1. Ca9SnGe2O3 [P-3m1]: DFT (PBE) mass density 3.412 g/cm³, average nearest-neighbor distance 2.582 angstrom, unit cell dimension a 6.760 angstrom, c-axis length 8.272 angstrom, Sn–neighbour distance averaged over the 12 closest atoms 3.394 angstrom, Ge–neighbour distance averaged over the 12 closest atoms 3.371 angstrom
2. tantalum titanium silicide (TaTiSi4) [F222], (110)-oriented surface, slab thickness = 6.2 Å: DFT (PBEsol) average nearest-neighbor distance 2.447 angstrom, distance between the top and bottom atomic planes of the slab 5.556 angstrom, smallest interatomic separation 2.379 angstrom
3. 1T-NiTe2 [P-3m1], Mn_{Ni}, site fraction 1/9: BLYP mean density of states in a window of roughly ±0.4 eV centred on E_F 0.541 states/eV per atom, degree of spin polarisation around E_F -6.01 %, total spin magnetic moment of the cell 2.591 μ_B, largest atomic spin magnetic moment 2.833 μ_B
4. ScGe2SbTe5 [P3m1]: HSE06 hybrid DFT calculated widest gap in the density of states around E_F 0.671 eV, calculated HOMO-LUMO energy gap ΔE_HL 0.671 eV